Calculated properties

Q: What does r2SCAN give for dissolved Cd in NbN (space group P-6m2) (rich limits set by the pure elements or spontaneous vacancies, ignoring other compounds) (remark: this method missed its lab check; a structure wasn't relaxed in its final electronic state; this route is in doubt)?
A: The equilibrium activation energy Q for diffusion via N vacancies in the Nb-rich limit, measured from its lowest-energy site is 9.25 eV and the equilibrium activation energy Q for diffusion via N vacancies in the N-rich limit, measured from its lowest-energy site is 17.22 eV.